binary-encounter-Bethe (BEB) theory on G0W0 levels//ωB97X-D3(BJ) gives gaseous SnMe(OH)3 (name: trihydroxo(methyl)tin) (remark: not checked against measurements) a total electron-impact ionization cross section Q_ion(12 eV) of 0.121 Å², a total electron-impact ionization cross section Q_ion(15 eV) of 1.20 Å², a total electron-impact ionization cross section Q_ion(20 eV) of 3.91 Å², a total electron-impact ionization cross section Q_ion(30 eV) of 7.92 Å², a total electron-impact ionization cross section Q_ion(50 eV) of 11.5 Å² and a total electron-impact ionization cross section Q_ion(70 eV) of 12.5 Å².
binary-encounter-Bethe (BEB) theory on G0W0 levels//ωB97X-D3(BJ) gives gaseous Mo(iPr)F5 (name: pentafluoro(isopropyl)molybdenum) (remark: not checked against measurements) a total electron-impact ionization cross section Q_ion(12 eV) of 0.0911 Å², a total electron-impact ionization cross section Q_ion(15 eV) of 0.655 Å², a total electron-impact ionization cross section Q_ion(20 eV) of 3.86 Å², a total electron-impact ionization cross section Q_ion(30 eV) of 9.70 Å², a total electron-impact ionization cross section Q_ion(50 eV) of 15.5 Å² and a total electron-impact ionization cross section Q_ion(70 eV) of 17.6 Å².
binary-encounter-Bethe (BEB) theory on Hartree-Fock orbitals with an ωB97M-V threshold predicts that gaseous FeOBr2 (name: dibromooxoiron) (remark: not checked against measurements; its ionization threshold is unsure) has a total electron-impact ionization cross section Q_ion(12 eV) of 0.121 Å².
binary-encounter-Bethe (BEB) theory on G0W0 levels//ωB97X-D3(BJ) gives gaseous AlCl2(OSiH3) (name: dichloro(siloxo)aluminium) (remark: not checked against measurements) a total electron-impact ionization cross section Q_ion(12 eV) of 0.0118 Å², a total electron-impact ionization cross section Q_ion(15 eV) of 1.57 Å², a total electron-impact ionization cross section Q_ion(20 eV) of 5.23 Å², a total electron-impact ionization cross section Q_ion(30 eV) of 10.2 Å², a total electron-impact ionization cross section Q_ion(50 eV) of 14.0 Å² and a total electron-impact ionization cross section Q_ion(70 eV) of 14.6 Å².
binary-encounter-Bethe (BEB) theory on G0W0 levels//ωB97X-D3(BJ) predicts that gaseous RuO3 (name: ruthenium trioxide) (remark: not checked against measurements) has a total electron-impact ionization cross section Q_ion(12 eV) of 0.0983 Å², a total electron-impact ionization cross section Q_ion(15 eV) of 0.664 Å², a total electron-impact ionization cross section Q_ion(20 eV) of 2.33 Å², a total electron-impact ionization cross section Q_ion(30 eV) of 5.00 Å², a total electron-impact ionization cross section Q_ion(50 eV) of 7.63 Å² and a total electron-impact ionization cross section Q_ion(70 eV) of 8.55 Å².
binary-encounter-Bethe (BEB) theory on G0W0 levels//ωB97X-D3(BJ) gives gaseous GeH3(NCO) (name: (isocyanato)germane) (remark: not checked against measurements) a total electron-impact ionization cross section Q_ion(12 eV) of 0.133 Å², a total electron-impact ionization cross section Q_ion(15 eV) of 0.884 Å², a total electron-impact ionization cross section Q_ion(20 eV) of 2.83 Å², a total electron-impact ionization cross section Q_ion(30 eV) of 5.83 Å², a total electron-impact ionization cross section Q_ion(50 eV) of 8.33 Å² and a total electron-impact ionization cross section Q_ion(70 eV) of 8.93 Å².
binary-encounter-Bethe (BEB) theory on G0W0 levels//ωB97X-D3(BJ) predicts that gaseous TiMeF3 (name: trifluoro(methyl)titanium) (remark: not checked against measurements) has a total electron-impact ionization cross section Q_ion(12 eV) of 0.0545 Å², a total electron-impact ionization cross section Q_ion(15 eV) of 0.319 Å², a total electron-impact ionization cross section Q_ion(20 eV) of 2.06 Å², a total electron-impact ionization cross section Q_ion(30 eV) of 5.09 Å², a total electron-impact ionization cross section Q_ion(50 eV) of 8.08 Å² and a total electron-impact ionization cross section Q_ion(70 eV) of 9.26 Å².
binary-encounter-Bethe (BEB) theory on G0W0 levels//ωB97X-D3(BJ) gives gaseous GaCl3(NCMe) (name: (acetonitrile)trichlorogallium) (remark: not checked against measurements) a total electron-impact ionization cross section Q_ion(12 eV) of 0.515 Å², a total electron-impact ionization cross section Q_ion(15 eV) of 2.98 Å², a total electron-impact ionization cross section Q_ion(20 eV) of 7.34 Å², a total electron-impact ionization cross section Q_ion(30 eV) of 13.4 Å², a total electron-impact ionization cross section Q_ion(50 eV) of 18.2 Å² and a total electron-impact ionization cross section Q_ion(70 eV) of 19.2 Å².
binary-encounter-Bethe (BEB) theory on Hartree-Fock orbitals with an ωB97M-V threshold gives gaseous ZnMeBr (name: bromo(methyl)zinc) (remark: not checked against measurements) a total electron-impact ionization cross section Q_ion(12 eV) of 0.608 Å².
binary-encounter-Bethe (BEB) theory on G0W0 levels//ωB97X-D3(BJ) gives gaseous CF3CO (name: trifluoroacetyl radical) (remark: not checked against measurements) a total electron-impact ionization cross section Q_ion(12 eV) of 0.0771 Å², a total electron-impact ionization cross section Q_ion(15 eV) of 0.206 Å², a total electron-impact ionization cross section Q_ion(20 eV) of 1.02 Å², a total electron-impact ionization cross section Q_ion(30 eV) of 3.31 Å², a total electron-impact ionization cross section Q_ion(50 eV) of 6.00 Å² and a total electron-impact ionization cross section Q_ion(70 eV) of 7.16 Å².
binary-encounter-Bethe (BEB) theory on G0W0 levels//ωB97X-D3(BJ) predicts that gaseous SiF3(NHtBu) (name: (tert-butylamino)trifluorosilane) (remark: not checked against measurements) has a total electron-impact ionization cross section Q_ion(12 eV) of 0.193 Å², a total electron-impact ionization cross section Q_ion(15 eV) of 1.14 Å², a total electron-impact ionization cross section Q_ion(20 eV) of 4.57 Å², a total electron-impact ionization cross section Q_ion(30 eV) of 10.7 Å², a total electron-impact ionization cross section Q_ion(50 eV) of 16.5 Å² and a total electron-impact ionization cross section Q_ion(70 eV) of 18.3 Å².
binary-encounter-Bethe (BEB) theory on G0W0 levels//ωB97X-D3(BJ) predicts that gaseous BCl2(OEt) (name: dichloro(ethoxy)borane) (remark: not checked against measurements) has a total electron-impact ionization cross section Q_ion(12 eV) of 0.0596 Å², a total electron-impact ionization cross section Q_ion(15 eV) of 1.46 Å², a total electron-impact ionization cross section Q_ion(20 eV) of 4.89 Å², a total electron-impact ionization cross section Q_ion(30 eV) of 10.0 Å², a total electron-impact ionization cross section Q_ion(50 eV) of 14.4 Å² and a total electron-impact ionization cross section Q_ion(70 eV) of 15.4 Å².
binary-encounter-Bethe (BEB) theory on G0W0 levels//ωB97X-D3(BJ) gives gaseous SiCl3(OMe) (name: trichloro(methoxy)silane) (remark: not checked against measurements) a total electron-impact ionization cross section Q_ion(12 eV) of 0.0221 Å², a total electron-impact ionization cross section Q_ion(15 eV) of 1.60 Å², a total electron-impact ionization cross section Q_ion(20 eV) of 5.47 Å², a total electron-impact ionization cross section Q_ion(30 eV) of 11.1 Å², a total electron-impact ionization cross section Q_ion(50 eV) of 15.8 Å² and a total electron-impact ionization cross section Q_ion(70 eV) of 16.8 Å².
binary-encounter-Bethe (BEB) theory on Hartree-Fock orbitals with an ωB97M-V threshold gives gaseous FeBr(CO)3 (name: bromotricarbonyliron) (remark: not checked against measurements; a ground state's spin is unsure) a total electron-impact ionization cross section Q_ion(12 eV) of 0.850 Å² and a total electron-impact ionization cross section Q_ion(15 eV) of 2.20 Å².
binary-encounter-Bethe (BEB) theory on G0W0 levels//ωB97X-D3(BJ) predicts that gaseous GeCl(NH2) (name: amidochlorogermanium) (remark: not checked against measurements) has a total electron-impact ionization cross section Q_ion(12 eV) of 0.566 Å², a total electron-impact ionization cross section Q_ion(15 eV) of 2.13 Å², a total electron-impact ionization cross section Q_ion(20 eV) of 4.50 Å², a total electron-impact ionization cross section Q_ion(30 eV) of 7.59 Å², a total electron-impact ionization cross section Q_ion(50 eV) of 9.79 Å² and a total electron-impact ionization cross section Q_ion(70 eV) of 10.0 Å².
binary-encounter-Bethe (BEB) theory on G0W0 levels//ωB97X-D3(BJ) predicts that gaseous POCl (name: chlorooxophosphorus) (remark: not checked against measurements) has a total electron-impact ionization cross section Q_ion(12 eV) of 0.0604 Å², a total electron-impact ionization cross section Q_ion(15 eV) of 0.774 Å², a total electron-impact ionization cross section Q_ion(20 eV) of 2.54 Å², a total electron-impact ionization cross section Q_ion(30 eV) of 5.08 Å², a total electron-impact ionization cross section Q_ion(50 eV) of 7.24 Å² and a total electron-impact ionization cross section Q_ion(70 eV) of 7.74 Å².